DFT results

According to r2SCAN+rVV10 shifted to the HSE06 gap, IrInCl6 (#5) has a direct absorption edge (α = 1 μm⁻¹) of 3.96 eV, a theoretical onset–gap separation (E_onset − E_gap) of 0.26 eV, a direct absorption edge (α = 10 μm⁻¹) of 4.10 eV, an optical absorption coefficient for vertical transitions at a wavelength of 589 nm of 0.00 per μm and a maximum theoretical PV efficiency for a 0.5-micrometer-thick absorber (direct absorption only) of 0.1 %.
According to r²SCAN, Ga4Pt3Sr (#123) has an unscreened Drude plasma energy of 5.76 eV, a lowest unscreened intraband plasma energy over electric-field directions of 4.39 eV, a position of the lowest plasmon resonance of 13.71 eV, a plasmonic figure of merit −ε′/ε″ at 633 nm of 1.1, a solar absorptance at zero transmittance of 29 % and a luminous transmittance T_lum for a 10 nm thin film of 36 %.